Computed values

TlTaF₆ in R3̄ by r2SCANh -> ΔHf -3.2 eV atom⁻¹
YIrSn₂ in Cmcm by rev-vdW-DF2 -> ΔHf -0.7 eV atom⁻¹
Li₃Mg₂NbO₆ in C2/m by HSE06 hybrid DFT -> ΔHf -2.6 eV atom⁻¹
NaSc₅Ir₄Au₂ in P4/mmm by DFT (PBEsol) -> ΔHf -0.9 eV atom⁻¹
Ba5SrPb2Ti3SnO18 in P1 by r2SCAN meta-GGA -> ΔHf -2.7 eV atom⁻¹
TbZr₂Te₄ in C2/m by r2SCAN meta-GGA -> ΔHf -1.2 eV atom⁻¹
MoPd in P4/nmm by DFT (PBEsol) -> ΔHf -0.1 eV atom⁻¹
Ga₂Ge₂SeS in R3m by r2SCAN+rVV10 -> ΔHf -0.5 eV atom⁻¹
Ta₄Co₈Ga₃Al in Pm3̄m by r2SCAN meta-GGA -> ΔHf -0.4 eV atom⁻¹
1T-manganese dioxide by r2SCANh -> ΔHf -1.8 eV atom⁻¹ [measured: MnO2 (pyrolusite, P42/mnm): formation enthalpy -520.9 kJ/mol (298 K)]
BiCoO₃ (bismuth cobaltite) in R3̄ by r2SCAN+U -> ΔHf -1.2 eV atom⁻¹
MgSi₂O₅ in Pbcn by PBE0 -> ΔHf -2.8 eV atom⁻¹
Ba3PdV4(PO4)8 in C2/m by r2SCAN+U -> ΔHf -2.6 eV atom⁻¹
CsBaSr2Mg7Al9N16 in P1 by r2SCAN meta-GGA -> ΔHf -1.2 eV atom⁻¹
MnFe3CoAs4 in Cm by r2SCAN meta-GGA -> ΔHf -0.1 eV atom⁻¹
HfTi₂O₆ in I4₁/amd by HSE06 hybrid DFT -> ΔHf -3.3 eV atom⁻¹